Computed values

Compound  Symmetry  Case  experimental value  Theory  Remark  ΔHf [eV/atom]
ordered W0.5Mo0.5Se2  C2/m  2D slab, 1-layer  -  MACE-MPA-0+D3(BJ) (machine-learned potential)  -  -0.56
TiSO  Cmmm  -  -  PBEsol  -  -2.11
NiSn2Zn  P-3m1  -  -  LDA  doubtful: it includes the strain energy of another functional's geometry  -0.10
TiPtNiAl3  Amm2  -  -  PBE  doubtful: it includes the strain energy of another functional's geometry  -0.63
ordered Sn0.5Ge0.5Se2  C2/m  -  -  PBE+D3(BJ)  -  -0.24
Cd2Mg4O7Zn  Cm  -  -  PBEsol  doubtful: it includes the strain energy of another functional's geometry  -2.05
CsNaK2Cl4  Amm2  -  -  LDA  doubtful: it includes the strain energy of another functional's geometry  -1.98
Te2Zr  P-3m1  2D slab, 1-layer  -  PET-MAD-S 1.6 (machine-learned potential)  doubtful: it includes the strain energy of another functional's geometry  -1.04
Ru2CoNi3Al6  Cmmm  -  -  PBE  -  -0.66
CdLa2Rh2  P4/mbm  -  -  MACE-MPA-0 (machine-learned potential)  -  -0.68
Ge3Si2Sn  P3m1  -  -  PET-MAD-S 1.6 (machine-learned potential)  -  0.07
ordered In0.5Ga1.5O3  R3  -  -  LDA  doubtful: it includes the strain energy of another functional's geometry  -2.03
Cd4S2SeTe  Pm  -  -  WC  -  -0.53
BiSbTe3  P2/m  2D slab, 1-layer  -  PBE+D3(BJ)  -  -0.08
F6Li2Pt  P42/mnm  -  -  PET-MAD-S 1.6 (machine-learned potential)  -  -2.37
B3C6N2P  P1  -  -  PBE  doubtful: it includes the strain energy of another functional's geometry  -0.01
BrGe2P  Pmn21  -  -  r2SCAN  doubtful: it includes the strain energy of another functional's geometry  -0.21
HfO8Ti2Zr  P422  -  -  PBE  doubtful: it includes the strain energy of another functional's geometry  -3.23
Hf2NbZn6Zr3  Cmm2  -  -  PBE  -  -0.12
AuIn  Pm  -  AuIn (phase not stated): formation enthalpy -0.234 eV/atom (298.15 K)  PET-MAD-S 1.6 (machine-learned potential)  -  -0.17
ordered Hf0.2Zr0.8N  R-3m  -  -  LAK  doubtful: it includes the strain energy of another functional's geometry  -1.83
Ge2S5Sc2  P-3m1  2D slab, 1-layer  -  PBE  doubtful: it includes the strain energy of another functional's geometry  -1.18
AlGa2P3  I-4m2  -  -  r2SCAN  doubtful: it includes the strain energy of another functional's geometry  -0.59
rhombohedral LaGaO3  R-3c  -  -  PBEsol  -  -2.81
HfSiO4  Cmmm  -  HfSiO4 (hafnon (zircon structure), I41/amd): formation enthalpy -2050.6 kJ/mol (298 K, drop solution calorimetry)  MACE-MPA-0 (machine-learned potential)  -  -3.10
Ga3In3S2Se4  Cm  -  -  PBE+D3(BJ)  -  -0.55
ordered Sc0.8Al0.2N  C2/m  -  -  optB86b-vdW  doubtful: it includes the strain energy of another functional's geometry  -1.95
ordered InSe0.75S0.25  C2/m  -  -  LDA  doubtful: it includes the strain energy of another functional's geometry  -0.50
CdHg3Pb2S3Se3  P31m  -  -  PET-OMat-S (machine-learned potential)  -  -0.31
HfO8Ta2Ti  Cmm2  -  -  SevenNet-l3i5 (machine-learned potential)  -  -2.94
ordered CuTe0.5Se0.5  P3m1  -  -  PBEsol  -  -0.05
GeSe2  P-3m1  2D slab, 1-layer  -  PET-OMAD-S (machine-learned potential)  doubtful: it includes the strain energy of another functional's geometry  -0.16